First-principles data

With HSE06, we obtain for wurtzite CdSe [#186] (under biaxial strain of +2% in the (10-10) plane, other dimensions fixed) a minimum optical phonon frequency ω_min at the Γ point (imaginary modes negative) of 39.88 cm^-1.